Computed values

According to HSE06 hybrid DFT, a zirconium atom occupying a strontium lattice site in ordered Sr0.125Ca0.875 [Fm-3m] (1 in 4) has a ΔE_sub of 1.9 eV.
According to HSE06 hybrid DFT, Zn substituting for Si in Ti5Si3 [P63/mcm] (1 in 18) has a ΔE_sub of 2.2 eV.
At the r2SCAN+D3(BJ) level, a phosphorus atom occupying a tellurium lattice site (site 3 of 3) in Pt3SnS5Te3 [P1] (1 in 6) (remark: doubtful: it includes the strain energy of another functional's geometry) shows a ΔE_sub of 0.7 eV.
According to DFT (PBEsol), Sb substituting for As in CdAs2 [I4122] (1 in 16) has a ΔE_sub of 0.2 eV.
At the PET-OMat-S (machine-learned potential) level, an aluminum atom occupying a nickel lattice site (site 1 of 2) in Ni2Ti [P63/mmc] (1 in 24) shows a ΔE_sub of -0.7 eV.
At the r2SCAN meta-GGA level, In substituting for Sn in SnHg3Se4 [I-42m] (1 in 4) shows a ΔE_sub of -0.8 eV.
According to DFT-LDA, a manganese atom occupying an antimony lattice site (site 4 of 4) in Sb4Te3 [C2/m] (1 in 24) (remark: doubtful: it includes the strain energy of another functional's geometry) has a ΔE_sub of 0.9 eV.
According to PET-OMAD-S+D3(BJ) (machine-learned potential), a phosphorus atom occupying a selenium lattice site (site 4 of 4) in Ga5In3Te4Se4 [Pm] (1 in 8) has a ΔE_sub of 1.1 eV.
At the HSE06 hybrid DFT level, a nickel atom occupying an iridium lattice site in Al4CuAg2Ir [P3m1] (1 in 4) shows a ΔE_sub of 0.9 eV.
According to N12, K substituting for Ba in BaSi2 [P6/mmm] (1 in 12) has a ΔE_sub of 1.8 eV.
At the r2SCAN+D3(BJ) level, a tellurium atom occupying a selenium lattice site (site 7 of 8) in TiZr2HfSe8 [P3m1] (1 in 32) shows a ΔE_sub of 1.0 eV.
At the optB88-vdW level, a germanium atom occupying an aluminum lattice site (site 2 of 2) in Al2In4NP5 [Pm] (1 in 4) (remark: doubtful: it includes the strain energy of another functional's geometry) shows a ΔE_sub of 1.8 eV.
At the r2SCAN meta-GGA level, Cd substituting for V in LaVO4 [P21/c] (1 in 4) shows a ΔE_sub of 11.5 eV.
According to r2SCAN+SOC, a ruthenium atom occupying a silicon lattice site in TaSi2 [P3112] (1 in 18) has a ΔE_sub of 1.6 eV.
According to HSE06 hybrid DFT, an oxygen atom occupying a nitrogen lattice site (next to 4 Hf and 2 Zr) in TiZrHf2N4 [P4/mmm] (1 in 16) has a ΔE_sub of -0.9 eV.
According to PET-OMAD-S (machine-learned potential), an aluminum atom occupying a magnesium lattice site in In7Mg [Fm-3m] (1 in 4) has a ΔE_sub of 0.7 eV.
According to r2SCAN meta-GGA, Sc substituting for Pt in PtN2 [Pa-3] (1 in 8) has a ΔE_sub of -2.7 eV.
At the DFT (PBEsol) level, N substituting for O (site 2 of 6) in Sc3ZrO6 [P21/m] (1 in 24) shows a ΔE_sub of 2.9 eV.
At the DFT (PBEsol) level, a magnesium atom occupying a zinc lattice site in ZnLiRbO2 [C2/m] (1 in 6) shows a ΔE_sub of -2.0 eV.
According to optB88-vdW, an indium atom occupying a zinc lattice site in Zn2AuBaSi [I4mm] (1 in 10) (remark: doubtful: it includes the strain energy of another functional's geometry) has a ΔE_sub of 0.1 eV.
At the DFT (PBEsol) level, Ba substituting for Rb in Cs3RbK2Bi2 [P3m1] (1 in 4) shows a ΔE_sub of -0.2 eV.
According to r2SCAN meta-GGA, a platinum atom occupying an iridium lattice site in Al3IrHf2 [P63/mmc] (1 in 6) has a ΔE_sub of -0.2 eV.
At the DFT-LDA level, a lead atom occupying an indium lattice site in Ge2BiInTe5 [P3m1] (1 in 4) (remark: doubtful: it includes the strain energy of another functional's geometry) shows a ΔE_sub of 0.1 eV.
At the MACE-MPA-0 (machine-learned potential) level, a cesium atom occupying a barium lattice site (14-fold site) in Ba5P4 [Cmce] (1 in 20) shows a ΔE_sub of 1.2 eV.